- tetragonal HoMn2Ge2 (No. 139): r²SCAN holmium 5d density of states at the Fermi energy per eV per holmium atom 0.64, manganese 3d density of states at the Fermi energy per eV per manganese atom 0.62, germanium 4s density of states at the Fermi energy per eV per germanium atom 0.029, germanium 4p density of states at the Fermi energy per eV per germanium atom 0.18